Computed values

With DFT (PBE), we obtain for rhombohedral ordered MgS0.8Se0.2 (space group R3m) a calculated minimum vertical band gap of 2.611 eV.